DFT results

Compound  Case  Functional  Remark  Result
α-quartz SiO2(0001) slab at a geminal hydroxyl coverage of 9.7 OH/nm²  etch step (*O)SiF3 + Cl2(g) → *OCl + SiClF3(g) (Cl2 breaking the last Si-O back bond; once the site has reacted with 1 HF), 1.44 nm² surface cell  r²SCAN+rVV10  -  zero-point energy correction to the barrier relative to the adsorbed reactant 0.00 eV; zero-point energy difference, transition state minus isolated reactants 0.01 eV; change in zero-point energy upon adsorption, before reaction 0.01 eV; ZPE correction to the reaction energy (separated reactants → separated products) -0.02 eV
Si(111), with one H on each top Si atom  etch step (*Si)SiH2Cl → *SiCl + SiH2(g) (SiH2 leaving), 1.15 nm² cell  r²SCAN+rVV10  the saddle covers only part of the step; the saddle may be that of another motion  zero-point correction to the activation barrier -0.08 eV
H-terminated Si0.5Ge0.5(100)-(2×1) with one H per dimer atom  reaction Si-H* + SiH(NMe2)3 → Si-SiH(NMe2)2* + HNMe2 (ligand exchange on a hydrogen-ended surface), 1.22 nm² surface cell  r²SCAN+rVV10  one random arrangement of the alloy  ZPE correction to the activation barrier, relative to the adsorbed state 0.13 eV; zero-point vibrational contribution to the energy of the activated complex, relative to the separated reactants 0.14 eV; change in zero-point energy on adsorption, before reaction 0.01 eV; ZPE correction to the reaction energy, separated reactants → separated products 0.06 eV